DFT results

A (201)-oriented surface of La2Pd2In intermetallic (space group P4/mbm, no. 127) was studied in PET-MAD, on a structure that it relaxed and DFT didn't, where its adsorption energy of atomic nitrogen with the structure optimized and evaluated by a machine-learning potential equals -0.98 eV.
A (10-10)-oriented surface of dysprosium ruthenium boride DyRu3B2 (space group P6/mmm, no. 191) was studied in learned potential, on a structure that it relaxed and DFT didn't, where its adsorption energy of atomic nitrogen with the structure optimized and evaluated by a machine-learning potential equals -1.37 eV.